Computed values

crystal; space group; case; functional; remark; result
PtK2H4 (100) surface; P42/mnm; d_slab = 5.6 Å; MS2; doubtful: it includes the strain energy of another functional's geometry; surface energy 0.22 J/m²
IrTiSc (10-10) surface; P-62m; d_slab = 3.8 Å; r2SCAN; -; density of states within about 0.2 eV of the Fermi level 0.853 states/eV per atom
CuSr2 (010) surface; C2/m; d_slab = 8.6 Å; r²SCAN+D3(BJ)-ATM; -; theoretical band gap 0.00 eV
AlSc3O6; C2/m; -; r2SCAN; -; "lattice constant a 9.153 Å; lattice constant b 5.344 Å; lattice constant c 5.109 Å"
K5H4F; Immm; -; PBEsol; -; "hole mass (harmonic mean over directions) 1.556 m_e; shear modulus (Hill average) 12.33 GPa; Young's modulus (Hill average) 29.89 GPa; Poisson's ratio (Hill average) 0.212; longitudinal speed of sound in a polycrystal 4.431 km/s"
YCuIn; P-62m; -; r2SCAN; -; formation energy -0.52 eV per atom
WO2Cl2; Cc; sheet, 2 layers; r2SCAN; -; mean electron effective mass 0.52 electron masses
Al3Pt2; P-3m1; substitutional Na on the Pt site, substitution level 1/18; r2SCAN; doubtful; substitution energy 4.36 eV
Ga4InN5; Cm; substitutional Mn on the Ga site (site 3 of 4), substitution level 1/12; PBEsol; -; "net spin moment of the cell 3.987 μB; largest spin moment on one atom 3.077 μB"
Hf2Ge; P-62m; neutral H interstitial, 27-atom cell, Ge-rich; PET-OMat-S (machine-learned potential); -; formation energy -0.44 eV
Ti3Nb3C2N4; Pm; neutral C vacancy (next to 4 Nb and 2 Ti), 24-atom cell, from the pure elements; PBEsol; -; formation energy 0.37 eV
HfZrNb2Sn2; I4mm; (100) surface, 8.0 Å film; SOGGA; -; theoretical band gap 0.00 eV
orthorhombic lanthanum titanium trioxide; Pnma; substitutional F on the O site (5-fold site), 4.17% F-doped; SG4; -; density of states within about 0.4 eV of the Fermi level 0.503 states/eV per atom
AlNi2Ti; P63/mmc; neutral Ni on the Ti site, 32-atom supercell; mBEEF; -; density of states within about 0.4 eV of the Fermi level 0.659 states/eV per atom
Bi2SnHg (11-20) surface; R-3m; d_slab = 8.8 Å; rev-vdW-DF2; -; density of states within about 0.2 eV of the Fermi level 0.690 states/eV per atom
Co8Nb5Ta3; Cm; -; MACE-MPA-0 (machine-learned potential); -; "transverse speed of sound in a polycrystal 2.293 km/s; elastic Debye temperature 317.1 K"
Ge3Bi2S6; R3m; neutral S vacancy (site 1 of 6), 33-atom cell, from the pure elements; HSE06; doubtful: it includes the strain energy of another functional's geometry; formation energy 1.47 eV
beta-beryllium oxide; -; substitutional As on the Be site, substitution level 1/16; r²SCAN+D4; -; theoretical gap between filled and empty levels 1.421 eV
Te4Bi3AsCl4; Cm; -; HSE06+D3; -; "density 5.790 g/cm³; mean distance to the nearest neighbour 2.836 Å; lattice constant a 26.81 Å; lattice constant b 4.144 Å; lattice constant c 7.247 Å; β of the conventional cell 105.3 °"
Ga6ScY2; P6/mmm; -; r2SCAN; -; density of states within about 0.2 eV of the Fermi level 0.433 states/eV per atom
Y2Pt2In3; C2/m; (110) surface, 11.9 Å film; HISS+SOC; -; theoretical band gap 0.00 eV
RhIr8 (100) surface; I4/mmm; d_slab = 16.2 Å; MS-B86bl; doubtful: it includes the strain energy of another functional's geometry; surface energy 3.34 J/m²
L21 AlFeCo2; -; substitutional Zn on the Al site, substitution level 1/8; PBEsol+DMFT; -; "largest lasting moment of a d shell in the paramagnet 2.561 μB; largest instantaneous moment of a d shell 2.772 μB"
CuAgBa2; R3m; -; AM05; -; volume 36.2 Å³ per atom